First-principles data

## BaMgPH [P3m1]
r2SCAN results
ρ: 3.776 g/cm3
⟨dNN⟩: 2.252 angstrom
a-axis lattice constant: 4.409 angstrom
lattice parameter c: 5.058 angstrom
P-site bond length averaged over the 3 nearest neighbours: 2.573 angstrom

## HgSnGaF6 [P3]
r2SCAN+rVV10 results
lowest optical phonon frequency at Γ (imaginary shown as negative): -43.45 1/cm

## AuBiTe2 [R-3m]
AM05 results
remark: doubtful: it includes the strain energy of another functional's geometry
enthalpy of formation: -0.1 eV/atom

## ordered In0.25Al0.75P0.75As0.25 [P3m1], constrained to the InGa3P3As lattice
HSE06 results
calculated direct band gap: 2.377 eV